W solute at the Σ7(0001) twist GB in hcp Ru, substitutional (Ru replaced), solute loading 0.75 atoms per nm² by LAK + Landauer transport (remark: the same calculation in r2SCAN missed its lab check on pure metals' clean boundaries; may not be converged) -> RA_doped − RA_clean 0.015 fΩ m², RA product 0.648 fΩ m², mean electron reflectivity 52.3 %, G/A (Landauer) 0.8072 ×10¹⁵ S/m²
interstitial oxygen at the asymmetric Σ27 grain boundary (1 -4 1)/(-11 -4 5) in body-centred cubic molybdenum (35.4° misorientation), site ranked 55 of 87 by stability with a machine-learned interatomic potential (1 = most stable), 0.79 solute atoms/nm² by LAK + Landauer transport (remark: the same calculation in r2SCAN missed its lab check on pure metals' clean boundaries; the solute changed the boundary's structure) -> RA_doped − RA_clean 0.071 fΩ m², RA product 1.07 fΩ m², mean electron reflection probability for incidence from the (1 -4 1) grain 56.0 %, mean electron reflection probability for incidence from the (-11 -4 5) grain 55.2 %, G/A (Landauer) 0.5214 ×10¹⁵ S/m²
Ag at the Σ9 symmetric tilt GB in fcc Cu with boundary plane (221) and tilt axis [1-10], substitutional (Cu replaced), solute loading 1.3 atoms per nm² by PBEsol + Landauer transport (remark: the same calculation in r2SCAN missed its lab check on pure metals' clean boundaries) -> RA_doped − RA_clean 0.006 fΩ m², RA product 0.251 fΩ m², mean electron reflectivity 22.3 %, G/A (Landauer) 0.8858 ×10¹⁵ S/m²
interstitial B at the Σ5 (310)[001] symmetric tilt grain boundary in CsCl-type RuAl, 1.18 solute atoms per nm² by LAK + Landauer transport (remark: the same calculation in r2SCAN missed its lab check on pure metals' clean boundaries; may not be converged) -> RA_doped − RA_clean -0.32 fΩ m², RA product 2.25 fΩ m², mean electron reflectivity 74.6 %, G/A (Landauer) 0.3308 ×10¹⁵ S/m²